Within DFT-r2SCAN, HfNb2Sb in Cmcm is found to have a bulk modulus of 153 GPa.
Within DFT-r2SCAN, trigonal Ca2MgNiGa6 intermetallic in P-3m1, No. 164 is found to have a bulk modulus of 63 GPa.